* trigonal SrCaN in P3m1: r2SCAN+rVV10 layer thickness between outermost nuclei 2.62 Å, layer strain when freed 0.4 %, layer spacing in the crystal 6.70 Å, shortest contact between layers 4.61 Å
* ZrCl in R-3m: r2SCAN+rVV10 layer thickness between outermost nuclei 5.85 Å, layer strain when freed 0.0 %, layer spacing in the crystal 8.88 Å, shortest contact between layers 3.63 Å
* AuScTe2 in P21/c: r2SCAN+rVV10 layer thickness between outermost nuclei 4.70 Å, layer spacing in the crystal 7.36 Å, shortest contact between layers 3.92 Å
* monoclinic CrTi2Te6 in C2/m: r2SCAN+rVV10 layer thickness between outermost nuclei 3.45 Å, layer spacing in the crystal 6.55 Å, shortest contact between layers 3.86 Å
* monoclinic CrNbSe4 in P2/m: r2SCAN+rVV10 layer thickness between outermost nuclei 3.18 Å, layer strain when freed 0.0 %, layer spacing in the crystal 6.34 Å, shortest contact between layers 3.76 Å
* triclinic YS2Br2 in P-1: r2SCAN+rVV10 layer thickness between outermost nuclei 3.61 Å, layer spacing in the crystal 6.42 Å, shortest contact between layers 3.45 Å
* rhombohedral BaCaRhGa in R3m: r2SCAN+rVV10 layer thickness between outermost nuclei 3.92 Å, layer strain when freed 1.1 %, layer spacing in the crystal 8.01 Å, shortest contact between layers 4.63 Å
* rhombohedral GaSnBiTe in R3m: r2SCAN+rVV10 layer thickness between outermost nuclei 5.22 Å, layer strain when freed -0.5 %, layer spacing in the crystal 8.51 Å, shortest contact between layers 4.12 Å
* YPSe3S in P-1: r2SCAN+rVV10 layer thickness between outermost nuclei 5.56 Å, layer spacing in the crystal 7.15 Å, shortest contact between layers 3.65 Å
* Ba2ZnGa in R3m: r2SCAN+rVV10 layer thickness between outermost nuclei 4.21 Å, layer strain when freed 1.8 %, layer spacing in the crystal 8.66 Å, shortest contact between layers 4.96 Å
* triclinic CaHg2Cl6 in P-1: r2SCAN+rVV10 layer thickness between outermost nuclei 9.29 Å, layer spacing in the crystal 9.39 Å, shortest contact between layers 3.04 Å
* tetragonal Y2Ti2O5Te2 in I4/mmm: r2SCAN+rVV10 layer thickness between outermost nuclei 10.33 Å, layer strain when freed 0.0 %, layer spacing in the crystal 13.38 Å, shortest contact between layers 4.09 Å
* Ba2RhP in R3m: r2SCAN+rVV10 layer thickness between outermost nuclei 3.98 Å, layer strain when freed 1.0 %, layer spacing in the crystal 8.74 Å, shortest contact between layers 5.24 Å
* LiCrP2Se6 in C2: r2SCAN+rVV10 layer thickness between outermost nuclei 3.33 Å, layer strain when freed 0.0 %, layer spacing in the crystal 6.72 Å, shortest contact between layers 3.89 Å
* hexagonal ZrSe2 in P63mc: r2SCAN+rVV10 layer thickness between outermost nuclei 3.13 Å, layer strain when freed 0.0 %, layer spacing in the crystal 6.27 Å, shortest contact between layers 3.82 Å
* monoclinic AlSe in C2/m: r2SCAN+rVV10 layer thickness between outermost nuclei 5.47 Å, layer spacing in the crystal 7.25 Å, shortest contact between layers 3.79 Å
* monoclinic Co(OH)2 in C2/m: r2SCAN+U+rVV10 layer thickness between outermost nuclei 4.01 Å, layer strain when freed -0.5 %, layer spacing in the crystal 4.53 Å, shortest contact between layers 1.89 Å
* rhombohedral Lu2CCl2 in R-3m: r2SCAN+rVV10 layer thickness between outermost nuclei 6.03 Å, layer strain when freed 0.0 %, layer spacing in the crystal 9.03 Å, shortest contact between layers 3.65 Å
* monoclinic MnFeTe4 in C2/m: r2SCAN+rVV10 layer thickness between outermost nuclei 3.21 Å, layer spacing in the crystal 5.88 Å, shortest contact between layers 3.64 Å
* orthorhombic SiSe2 in Cmc21: r2SCAN+rVV10 layer thickness between outermost nuclei 4.71 Å, layer spacing in the crystal 7.14 Å, shortest contact between layers 3.69 Å
* hexagonal YHCl2 in P63/mmc: r2SCAN+rVV10 layer thickness between outermost nuclei 3.51 Å, layer strain when freed 0.0 %, layer spacing in the crystal 6.48 Å, shortest contact between layers 3.67 Å
* rhombohedral MgC2S2O6F6 in R-3: r2SCAN+rVV10 layer thickness between outermost nuclei 7.72 Å, layer strain when freed 0.0 %, layer spacing in the crystal 10.14 Å, shortest contact between layers 2.95 Å
* rhombohedral Ba2Cu2Al in R-3m: r2SCAN+rVV10 layer thickness between outermost nuclei 5.25 Å, layer strain when freed 1.0 %, layer spacing in the crystal 9.49 Å, shortest contact between layers 4.08 Å
* monoclinic Pt3RhTe8 in C2/m: r2SCAN+rVV10 layer thickness between outermost nuclei 2.89 Å, layer strain when freed -3.1 %, layer spacing in the crystal 5.31 Å, shortest contact between layers 3.47 Å